Computed values

the reaction IrCp(CO)2* → Ir(CO)2* + (Cp)* on Ir(211) precovered with 7.7 O per nm², 1.82 nm² cell / harmonic transition-state theory on rev-vdW-DF2 (remark: this method missed its lab check on clean surfaces' barriers; an adsorbed state may be short-lived; the barrier may be too high, as the path starts above the reactants' lowest state; no saddle was found on the path; may be too fast, as any rise to the separated fragments isn't counted) / log10(k_1/s⁻¹), forward step, T = 200 °C 10.5 / log10(k_1/s⁻¹), forward step, T = 300 °C 11.1 / log10(k_1/s⁻¹), forward step, T = 400 °C 11.5